{"compound": "TiSr2GeO6", "space_group": "P4/mmm, #123", "method": "r2SCAN meta-GGA", "formation enthalpy [eV atom⁻¹]": -2.97}